LaPtCu2 [R3m] | DFT (PBEsol) | B0: 97 GPa
TiWSe2Te2 [P-6m2] | rVV10 | ΔHf: -0.4 eV per atom
Sr4BiMoH4 [Cmmm] | DFT (PBEsol) | net spin moment: 0.5 Bohr magnetons per atom
MgNbCuNi [F-43m] | r2SCAN meta-GGA | total EPC strength λ: 0.294 | 300 K electron mean free path: 5.531 nm
VRuCoSi3 [R3m], biaxially strained by +2% in the (0001) plane, cell otherwise fixed | AM05 | mean density of states in a window of roughly ±0.2 eV centred on EF: 0.769 states/eV per atom
Na4Au2PAs [Amm2] | HISS | cell volume per atom: 22 Å3/atom
RbBrCl2 [R-3m] | RPA@r2SCAN (remark: doubtful: it includes the strain energy of another functional's geometry) | ΔHf: -1.2 eV per atom [measured: RbBrCl2 (phase not stated): formation enthalpy -116.2 kcal/mol (298 K)]
La4PAsSb2 [P2/m], [001] axis strained uniaxially by +1% | r2SCAN meta-GGA | cell volume per atom: 32 Å3/atom
MgZnSi2As4 [Pc] | B1WC (remark: doubtful: it includes the strain energy of another functional's geometry) | E_mix (ref. MgSiAs2 and ZnSiAs2, both Pna21): 9.435 meV/atom
MgHg2Be2S5 [Imm2] | DFT (PBEsol) | conduction-band effective mass: 0.18 m_0
TiPd [P4/nmm], in the TiAg lattice | HSE06 hybrid DFT | calculated bandgap energy: 0.0 eV
AuLi [Pmma] | HSE06 hybrid DFT | cell volume per atom: 15 Å3/atom
In4GaAs3Sb2 [R3m], under biaxial strain of +1% in the (11-20) plane | DFT (PBEsol) (remark: without LO-TO splitting) | ω_max(Γ): 213 1/cm
Ag5Zn [Pmmm] | DFT-LDA | minimum optical phonon frequency ω_min at the Γ point (imaginary modes negative): 40.81 1/cm
BaAu2AgZn2 [C2/m] | PET-OMat-S (machine-learned potential) | maximum zone-centre phonon frequency ω_max of the modelled cell: 163.4 1/cm
WRuIr2 [Amm2] | HSE03+SOC | calculated bandgap energy: 0.0 eV